Calculated properties

the (111̄) Al1 Cu1 Se1 Te1 surface in Cc (outermost layer Cu, subsurface Se, from the bulk band edges) was studied in HSE06, where its ionization potential (IP) equals 5.6 eV.

the (100) Au1 Y3 surface in Pnma (outermost layer 2 Y, subsurface Au) was studied in r²SCAN, where its shift of the outer Y atoms toward the vacuum, relative to the slab midplane equals -0.27 Å.